Simulation summary

Q: What does CCSD(T)//ωB97X-D3(BJ) give for the gas-phase dissociative electron attachment e⁻ + Ru(MeCp) → Ru⁻ + MeCp (remark: not checked against measurements; some of this molecule's thresholds have a large triples correction; an atom's spin-orbit lowering may be too small)?
A: The 0 K thermochemical limit for the reaction is 2.37 eV.

Q: What does LAK + Boltzmann transport with a constant relaxation time give for CaZnSn (P63mc) (r2SCAN structure) (remark: the same calculation in r2SCAN missed its lab check on Hall coefficients for a constant mean free path; the mean Hall coefficient's sign depends on the scattering that is assumed)?
A: The low-field Hall coefficient R0 for H ∥ a at T = 295 K is 73.1 ×10⁻¹⁰ m³/C, the low-field ordinary Hall coefficient RH at 295 K for B ∥ c is 42.9 ×10⁻¹⁰ m³/C and the ordinary Hall effect (OHE) coefficient averaged over orientations at 295 K (weak field, negative for electrons) is 63.1 ×10⁻¹⁰ m³/C.

Q: What does r2SCAN with a full core hole give for an O atom (neighbours Ga at 1.83 Å (which has 4 O), Ga at 1.86 Å (3 O), Zn at 1.93 Å (4 O); 2.71 Å from the defect) at an O vacancy (charge 0; the missing O was bonded to 3 In and 1 Ga; nearest metals Ga at 1.8 Å, In at 2.0 Å, In at 2.4 Å, In at 2.5 Å and Ga at 3.5 Å) in amorphous In-Ga-Zn oxide (In:Ga:Zn = 2:1:2) (1 eV broadening, energy scale calibrated to ZnO's measured peak) (remark: such values missed their lab check; a learned potential made the glass)?
A: The O K-edge XANES onset energy at σ = 0.25 Mb is 532.38 eV, the E_centroid (O K-edge XAS, 528–548 eV) is 539.17 eV, the E_peak (O K-edge XAS, peak 1 of 4) is 534.7 eV, the absorption peak position E_peak at the O K edge (peak 2 of 4) is 538.4 eV, the O K-edge photoabsorption peak location (no. 3 of 4) is 540.4 eV and the O K-edge NEXAFS peak position (4th of 4) is 543.7 eV.

Q: What does HSE06 hybrid DFT give for a-HfO2/a-InGaZn4O7 interface with a nearby oxygen vacancy (1.0 Å into the amorphous HfO2 from interface 1) (remark: one site in one model; one charge is only metastable; the defect moves or rebonds away from this site; a lower structure may be missing; this method missed its lab check)?
A: The defect level (+2/+1) above EV of a-InGaZn4O7 is 5.23 eV and the defect level (+2/0) above EV of a-InGaZn4O7 is 3.93 eV.